Calculated properties

aqueous [Sn(HPO₄)(OH)₃(H₂O)₂]⁻/[Sn(HPO₄)(OH)(H₂O)]⁻ redox couple (reduction consumes 2 H⁺ and 2 e⁻ and releases 3 H₂O), ligand, in any protonation state: phosphate by PBE0-D3(BJ)/SMD//B3LYP-D4 with 12 explicit outer waters (remark: the method's mean absolute error on like measurements is 0.19 V) → standard reduction potential vs SHE 0.19 V
substitutional Be on the Ti site in amorphous Ti₃₈B₂₅N₃₇, average over sites by RPBE on r2SCAN geometries (remark: not checked against measurements; a learned potential made the glass; some hops differ from the host atom's; only 2 sites gave a value; sites were chosen for an easy hop of the host's atom) → binding energy to a neighbouring Ti vacancy (positive if they attract) 0.11 eV, activation energy of the vacancy hop relative to Ti's own (barrier difference less binding) -0.78 eV
clean Al(111) surface, N atom (bonded to N, and to 3 Al of the surface) of intact adsorbed N2O, coverage 0.91 × 10¹⁴ cm⁻² by PBEsol ΔSCF on r2SCAN+rVV10 geometries (remark: its lab check passed, but had no case like this; at best metastable, as a reacted form is lower) → core-level N 1s binding energy (from the Fermi level, calibrated to one measured line) 398.16 eV
α-cristobalite SiO2(101) with 4.9 single silanols per nm², band of the torsion of OH bonded to Si (mixed with the torsion of NH2 bonded to N; 3 modes per cell) at the reacting site after the step O-MoCl4* + N2H4 → O-MoCl3(NHNH2)* + HCl (earlier: MoCl5 binds at O-H and loses Cl as HCl), 1.6 nm² cell by r2SCAN+rVV10 (remark: the product may have lower forms; less sure, as it couples to atoms that were held) → share of the named motion in the band 62 %
Ir (space group Fm-3m), F-O pair (F off-centre on a vacant Ir site and O off-centre on a vacant Ir site), 108-site supercell, 2.22 Å apart, on lattice sites 2.72 Å apart, sharing no host neighbours, F beside 3 Ir, O beside 2 Ir by DFT-r2SCAN → change in the relaxation volume on pairing 0.0 Å³, largest displacement of a host atom 0.09 Å, Bader charge of F -0.62 e, shortest F-Ir distance 2.18 Å, displacement of F off the lattice site 0.75 Å, Bader charge of O -0.72 e
2H-MoS₂, V_S–Se_S complex, 2H polytype, at the measured lattice, charge 0, atom: Se with 3 Mo at 2.51 to 2.55 Å and 3 S at 3.10 to 3.21 Å, part of the defect by HSE06 ΔSCF on r2SCAN geometries (remark: such values missed their lab check, which had only other elements) → core-level Se 3d binding-energy shift (relative to Se on S's site at charge 0) -0.02 eV
product complex of the gas-phase protolysis Ru(MeCp)2 + HI → Ru(MeCp)I + MeCpH, singlet; MeCpH: 1-methylcyclopentadiene by PBE0-D3(BJ)//ωB97X-D3(BJ) (remark: not checked against measurements) → enthalpy at 298 K relative to the separated reactants 0.1 kJ/mol
silyl-transfer reaction In(CH₃)₃ + Si₂Cl₆ → In(SiCl₃)(CH₃)₂ + SiCl₃CH₃ in the gas phase by transition-state theory with Eckart tunneling on ωB97M-V//ωB97X-D3(BJ) (remark: not checked against measurements; a lower saddle may exist) → log10 of the reaction probability per collision (100 °C, high-pressure limit) -19.4, log10 of the reaction probability per collision (200 °C, high-pressure limit) -16.7, log10 of the reaction probability per collision (300 °C, high-pressure limit) -15.0, log10 of the reaction probability per collision (400 °C, high-pressure limit) -13.7
Si (space group Fd3̄m), Tl substituting for Si at the 90° Shockley partial, Burgers vector 1/6⟨112⟩, line along ⟨110⟩, glide plane (111), core structure: glide set, with the single-period reconstruction, one defect per 15.4 Å of line by dielectric-dependent r2SCAN hybrid on r2SCAN geometries (remark: the same calculation in r2SCAN missed its lab check) → binding energy to the dislocation (positive if they attract, charge -1) 0.76 eV
HfC (space group Fm3̄m), Pd_Hf defect by optB86b-vdW on r2SCAN geometries (remark: not checked against measurements) → solution energy (against bulk Pd and bulk Hf) 5.41 eV
amorphous ternary oxide containing gallium and zinc in a mole ratio of 5 to 1, O atom (bonded to 3 Ga; 3.61 Å from the defect) at interstitial H (charge -1; as a hydroxyl; nearest metals Ga at 2.4 Å, Ga at 2.5 Å, Ga at 2.8 Å, Ga at 3.0 Å and Ga at 3.2 Å) by DFT-r2SCAN (remark: such values missed their lab check; a learned potential made the glass; metals trap two of the electrons; includes a lasting rearrangement of the glass) → quadrupole coupling C_Q of ¹⁷O 5.18 MHz, field-gradient asymmetry η 0.47
I loss from adsorbed AlI₃ to give AlI₂* and I* on the Al/Ir termination of IrAl(110) in the presence of preadsorbed Ir (15.6 atoms nm⁻²), 1.02 nm² surface supercell by rev-vdW-DF2 → Al-I distance in the transition state (breaking bond) 3.63 Å, magnitude of the transition state's imaginary frequency (rigid slab) 20 cm-1, net Bader charge on the adsorbate in the transition state 1.12 e, zero-point correction to the forward barrier -0.01 eV
aqueous cleavage of the Si-O bond of SiH2(SiH3)-OH (a cluster model of silicon) by OH⁻, microsolvated by 3 extra waters, 1 mol/L etchant, associative route by ωB97M-V/C-PCM//B3LYP-D4 (remark: this method missed its lab check) → Gibbs energy of the reactant complex relative to the separated reactants (25 °C) -14.5 kJ/mol, Gibbs energy of the first transition state relative to the separated reactants (Si-O forms, 25 °C) 33.5 kJ/mol, Gibbs energy of the intermediate relative to the separated reactants (adduct, 25 °C) 7.1 kJ/mol, Gibbs energy of the second transition state relative to the separated reactants (Si-O breaks, 25 °C) 31.0 kJ/mol, Gibbs energy of the product complex relative to the separated reactants (25 °C) -17.3 kJ/mol
CH₃NH at Al-terminated ZrAl₃(110) (D0₂₃ phase) by RPBE//rev-vdW-DF2 (remark: the same calculation in rev-vdW-DF2 missed its lab check) → formation energy (against CH4(g), NH3(g) and H2(g)) 0.05 eV
antiparallel bilayer of GaSe-type AlSe on SnS2 midway between AbC AccA and AbC BaaB stacking, atomic planes listed from the bottom, A/B/C for anions, layers strained to share one in-plane unit cell by optB86b-vdW (remark: not checked against measurements) → electrostatic potential step (vacuum above minus below) 111.7 mV
ScAl (space group Pm-3m), dissolved Au, rich limits set by the pure elements or spontaneous vacancies, ignoring other compounds by RPBE on r2SCAN geometries (remark: the same calculation in r2SCAN missed its lab check; this route is in doubt) → equilibrium activation energy of diffusion by Sc vacancies, from its most stable site (Sc-rich) 3.59 eV, equilibrium activation energy of diffusion by Al vacancies, from its most stable site (Sc-rich) 2.65 eV, equilibrium activation energy of diffusion by Sc vacancies, from its most stable site (Al-rich) 1.14 eV, equilibrium activation energy of diffusion by Al vacancies, from its most stable site (Al-rich) 3.66 eV